Calculated properties

rhombohedral LAO (R-3c, #167), V(O)-Mg(Al) associate, energetically preferred configuration in each charge state by HSE06 hybrid DFT (remark: rough, as the host's stress is far from linear; not checked against measurements) => pressure coefficient of ε(0/-1) − EV 2 meV/GPa, pressure coefficient of the depth of the (0/-1) charge transition level below the conduction band edge -11 meV/GPa
α-quartz silica (P3_221, #154), V(Si)-V(O) associate, energetically preferred configuration in each charge state by HSEsol (remark: depends on the cell's size; not checked against measurements) => pressure coefficient of ε(0/-1) − EV 93 meV/GPa, pressure coefficient of the depth of the (0/-1) charge transition level below the conduction band edge 11 meV/GPa